We ran PBEsol on HSE06 geometries on Y on Hf's site in HfZrO4 in Pc (polar orthorhombic phase, Hf and Zr in alternate (001) planes, charge 0, spin 1/2, about C1 symmetry, nucleus: Zr with 7 O at 2.05 to 2.23 Å, 3.16 Å from the atom with the most spin) (remark: a lower, rearranged state exists; the defect's images may have set the spin's place; the isotropic part lacks core polarization) and found that its ⁹¹Zr anisotropic hyperfine coupling constant b (A∥ = a + 2b) is -0.43 MHz.
When Hf on Zr's site next to N on O's site in monoclinic ZrO2 in P21/c (charge +2, spin 1/2, on the O site with 3 Zr at a mean 2.09 Å, about C1 symmetry, nucleus: Zr with 7 O at 2.07 to 2.31 Å, 3.15 Å from the atom with the most spin) is calculated with PBEsol on HSE06 geometries (remark: the isotropic part lacks core polarization), the ⁹¹Zr anisotropic hyperfine coupling constant b (A∥ = a + 2b) is -2.28 MHz.
When the complex formed by Si incorporated on the Hf sublattice and Zr incorporated on the Hf sublattice in monoclinic hafnium oxide (charge -1, spin 1/2, about C1 symmetry, nucleus: Zr with 7 O at 2.09 to 2.22 Å, part of the defect, 3.33 Å from the atom with the most spin) is calculated with DD-PBE0 on HSE06 geometries (remark: the isotropic part lacks core polarization), the ⁹¹Zr anisotropic hyperfine coupling constant b (A∥ = a + 2b) is 0.24 MHz.